RbIBr2 in R-3m, +2.4% uniaxial strain along [0001] by MS1 → average volume per atom 56.3 Å^3/atom